Compound  Symmetry  Case  Functional  Remark  Substitution energy [eV]
A-site-ordered perovskite Cu₃Fe₄SrO₁₂  -  Ag substitutional on Cu (Ag(Cu)), substitution level 1/6  r²SCAN+rVV10  doubtful: it includes the strain energy of another functional's geometry  1.55
trigonal Sn₂TaS₄Se₂  P-3m1  Pb substitutional on Sn (Pb(Sn)), substitution level 1/8  PET-OMAD-S (machine-learned potential)  doubtful: it includes the strain energy of another functional's geometry  1.30
rhombohedral ordered Cd₀.₅Zn₀.₅S₀.₇₅Te₀.₂₅  R3m  I substitutional on Te (I(Te)), substitution level 1/4  PET-OMat-S (machine-learned potential)  -  -0.02
NaBiF6  R-3  Li substituting for Na, 1 in 4  DFT-HSE06  doubtful: it includes the strain energy of another functional's geometry  0.10
tetragonal Ru₂BaAsP  I4mm  Ge substitutional on As (Ge(As)), substitution level 1/5  r²SCAN+rVV10  -  0.73
Hf2SnSSe5  P3m1  Al substituting for Sn, 1 in 4  rVV10  -  -0.65
cubic CuRh₂Ge  Fm-3m  Ru substitutional on Rh (Ru(Rh)), substitution level 1/16  PET-OMat-S (machine-learned potential)  -  0.69
monoclinic ordered Hf₀.₅Zr₀.₅S₁.₇₅Te₀.₂₅  Pm  Se substitutional on S (Se(S)) (site 3 of 7), substitution level 1/14  HSE06+D3(BJ)  doubtful: it includes the strain energy of another functional's geometry  0.53
rhombohedral NiCo₃As₃S₅  R3  Cr substitutional on Co (Cr(Co)), substitution level 1/6  SevenNet-0 (machine-learned potential)  -  0.13
trigonal ordered Hf₀.₇₅Zr₀.₂₅Se₀.₇₅Te₁.₂₅  P3m1  Cl substitutional on Te (Cl(Te)) (site 1 of 5), substitution level 1/20  HSE06+D3(BJ)  -  -0.91
monoclinic ordered Sn₀.₁₈₇₅Ge₀.₈₁₂₅  Cm  Al substitutional on Sn (Al(Sn)) (site 3 of 3), substitution level 1/6  PET-MAD-S 1.6 (machine-learned potential)  -  -0.25
weberite-type Ag₂Te₂O₇  -  Nb substitutional on Te (Nb(Te)) (site 2 of 2), substitution level 1/8  DFT-r2SCAN  -  -6.84